First-principles data

Within DFT-r2SCAN, Sr5Al2Si7 (C2/m) is found to have a modulus of rigidity (G) of 33.7 GPa, a Young's modulus of 82.2 GPa, a negative ratio of transverse to axial strain of 0.22, a ρ_calc of 3.27 g/cm³, a bulk modulus (K) of 49.2 GPa and a universal anisotropy index A^U of 0.06.
Within DFT-r2SCAN, SrFeAgP (P4/nmm) is found to have a modulus of rigidity (G) of 25.8 GPa, a Young's modulus of 67.3 GPa, a negative ratio of transverse to axial strain of 0.31, a ρ_calc of 5.62 g/cm³, a bulk modulus (K) of 56.7 GPa and a universal anisotropy index A^U of 2.2.
Within DFT-r2SCAN, CeRu3B2 (P6/mmm) is found to have a modulus of rigidity (G) of 111 GPa, a Young's modulus of 289 GPa, a negative ratio of transverse to axial strain of 0.30, a ρ_calc of 9.79 g/cm³, a bulk modulus (K) of 240 GPa and a universal anisotropy index A^U of 0.08.
Sn3GeO8 (Immm) was studied in DFT-r2SCAN, where its modulus of rigidity (G) equals 102 GPa, its Young's modulus equals 264 GPa, its negative ratio of transverse to axial strain equals 0.29, its ρ_calc equals 6.77 g/cm³, its bulk modulus (K) equals 208 GPa and its universal anisotropy index A^U equals 1.9.
Within DFT-r2SCAN, Ta3VMn2 (P4/mmm) is found to have a modulus of rigidity (G) of 106 GPa, a Young's modulus of 272 GPa, a negative ratio of transverse to axial strain of 0.29, a ρ_calc of 13.3 g/cm³, a bulk modulus (K) of 212 GPa and a universal anisotropy index A^U of 0.17.
Within DFT-r2SCAN, Sc2GaSi2 (P4/mbm) is found to have a modulus of rigidity (G) of 65.1 GPa, a Young's modulus of 160 GPa, a negative ratio of transverse to axial strain of 0.23, a ρ_calc of 4.14 g/cm³, a bulk modulus (K) of 98.4 GPa and a universal anisotropy index A^U of 0.50.
CaIr3Si2 (Imma) was studied in DFT-r2SCAN, where its modulus of rigidity (G) equals 101 GPa, its Young's modulus equals 259 GPa, its negative ratio of transverse to axial strain equals 0.28, its ρ_calc equals 11.6 g/cm³, its bulk modulus (K) equals 193 GPa and its universal anisotropy index A^U equals 0.09.
C14H18Br2I2N2 (P-1) was studied in r2SCAN+rVV10, where its modulus of rigidity (G) equals 4.9 GPa, its Young's modulus equals 12.6 GPa, its negative ratio of transverse to axial strain equals 0.29, its ρ_calc equals 2.32 g/cm³, its bulk modulus (K) equals 8.6 GPa and its universal anisotropy index A^U equals 11.
IrPt3B2 (C2/m) was studied in DFT-r2SCAN, where its modulus of rigidity (G) equals 53.7 GPa, its Young's modulus equals 151 GPa, its negative ratio of transverse to axial strain equals 0.40, its ρ_calc equals 17.1 g/cm³, its bulk modulus (K) equals 255 GPa and its universal anisotropy index A^U equals 9.3.
Within DFT-r2SCAN, Ti4CoBi2 (I4/mcm) is found to have a modulus of rigidity (G) of 55.1 GPa, a Young's modulus of 136 GPa, a negative ratio of transverse to axial strain of 0.24, a ρ_calc of 8.18 g/cm³, a bulk modulus (K) of 85.9 GPa and a universal anisotropy index A^U of 0.09.
Within r2SCAN+rVV10, C18H16N2 (P-1) is found to have a modulus of rigidity (G) of 7.2 GPa, a Young's modulus of 18.3 GPa, a negative ratio of transverse to axial strain of 0.27, a ρ_calc of 1.38 g/cm³, a bulk modulus (K) of 12.4 GPa and a universal anisotropy index A^U of 9.6.
BaTe2 (barium ditelluride) (C2/c) was studied in r2SCAN+rVV10, where its modulus of rigidity (G) equals 11.3 GPa, its Young's modulus equals 29.8 GPa, its negative ratio of transverse to axial strain equals 0.32, its ρ_calc equals 5.38 g/cm³, its bulk modulus (K) equals 26.7 GPa and its universal anisotropy index A^U equals 2.2.